monoclinic Ga₂O₃, Ti-vacancy pair (TiGa–VGa), charge +1, spin 1/2, on the Ga site with 4 O at a mean 1.84 Å and the Ga site with 4 O at a mean 1.84 Å, about C2 symmetry, nucleus: Ga with 6 O at 1.92 to 2.10 Å, 1.99 Å from the atom with the most spin, mean of 4 alike by HSE06 (remark: the ground state is unsure; may be spin-contaminated; the isotropic part lacks core polarization) => principal value of A(⁶⁹Ga) closest to zero -80.7 MHz, intermediate-magnitude principal value of the ⁶⁹Ga hyperfine tensor -81.0 MHz, ⁶⁹Ga A-tensor eigenvalue of largest magnitude -83.0 MHz
α-GaN, Fe-Si pair (FeGa–SiGa), charge +1, spin 5/2, about C1 symmetry, nucleus: Ga with 4 N at 1.94 to 1.96 Å, 3.18 Å from the atom with the most spin by HSE06 (remark: the isotropic part lacks core polarization) => principal value of A(⁶⁹Ga) closest to zero 4.62 MHz, intermediate-magnitude principal value of the ⁶⁹Ga hyperfine tensor 5.35 MHz, ⁶⁹Ga A-tensor eigenvalue of largest magnitude 8.19 MHz
cubic GaAs, Ga-S pair (GaAs–SAs), charge +1, spin 1, about Cs symmetry, nucleus: Ga with 1 Ga at 2.39 Å, 2 As at 2.47 Å and 1 S at 2.50 Å, 2.39 Å from the atom with the most spin by HSE06 (remark: the ground state is unsure; the isotropic part lacks core polarization) => principal value of A(⁶⁹Ga) closest to zero -77.1 MHz, intermediate-magnitude principal value of the ⁶⁹Ga hyperfine tensor -82.6 MHz, ⁶⁹Ga A-tensor eigenvalue of largest magnitude -84.4 MHz
4H-SiC, C-Ga pair (CSi–GaSi), 4H polytype, charge 0, spin 1/2, on the hexagonal site of Si and the quasi-cubic site of Si, about Cs symmetry, nucleus: Ga with 4 C at 1.97 to 2.20 Å, part of the defect, 2.2 Å from the atom with the most spin by HSE06 (remark: the isotropic part lacks core polarization) => principal value of A(⁶⁹Ga) closest to zero -108 MHz, intermediate-magnitude principal value of the ⁶⁹Ga hyperfine tensor -212 MHz, ⁶⁹Ga A-tensor eigenvalue of largest magnitude -214 MHz
3C-GaP, O-S pair (OP–SP), charge +1, spin 1/2, about Cs symmetry, nucleus: Ga with 2 P at 2.37 Å and 1 S at 2.46 Å, with the most spin by HSE06 (remark: this charge is never the stable one; the isotropic part lacks core polarization) => principal value of A(⁶⁹Ga) closest to zero 2582 MHz, intermediate-magnitude principal value of the ⁶⁹Ga hyperfine tensor 2583 MHz, ⁶⁹Ga A-tensor eigenvalue of largest magnitude 2818 MHz